Q: What does EAM (force field) give for tetragonal CoNiCu (P4mm, tetragonal)?
A: The c44 is 103.8 GPa, the Poisson's ratio (Hill) is 0.305, the polycrystalline longitudinal sound velocity is 5.315 km/s, the speed of sound (shear waves, polycrystal) is 2.813 km/s and the θ_D from elastic constants is 417.6 K.

Task: estimate the PBEsol result for V3Fe4Ga (Pmmm).
Answer: electronic DOS in a window of about ±0.4 eV centered on the Fermi energy 1.067 states/eV per atom, DOS spin polarization near E_F 28.94 %, modulus of rigidity (Hill average) 92.06 GPa, aggregate Young's modulus Y (VRH) 245.1 GPa, maximum spin magnetic moment on a single atom 1.107 μ_B and Poisson's ratio (Hill) 0.331